compound	case	method	result
gaseous SeH(OEt)	name: ethoxohydridoselenium	ωB97M-V without VV10//ωB97X-D3(BJ)	electric dipole moment 1.42 D
gaseous OH	name: hydroxyl radical	ωB97M-V without VV10//ωB97X-D3(BJ)	electric dipole moment 1.68 D
gaseous GeFBr3	name: tribromofluorogermane	ωB97M-V without VV10//ωB97X-D3(BJ)	electric dipole moment 1.23 D
gaseous Hf(OSiH2OSiH2OH)(N(CH3)2)2Cp	-	ωB97X-D3(BJ)	electric dipole moment 4.22 D
gaseous BiFCl2	-	PBE0-D3(BJ)	molecular dipole moment 4.16 D; HOMO level -9.05 eV; calculated HOMO/LUMO gap, ΔE_H-L 6.92 eV; E_ZPE 9.9 kJ mol⁻¹; standard molar entropy at 298 K 347 J/(mol K); harmonic frequency of the strongest IR band 575 cm^-1
gaseous RhHCpI(CO)	-	ωB97X-D3(BJ)	electric dipole moment 5.43 D
gaseous ZrCl4	name: zirconium tetrachloride	ωB97M-V without VV10//ωB97X-D3(BJ)	electric dipole moment 0.01 D
gaseous Mn(MeCp)	name: (methylcyclopentadienyl)manganese	ωB97M-V without VV10//ωB97X-D3(BJ)	electric dipole moment 0.52 D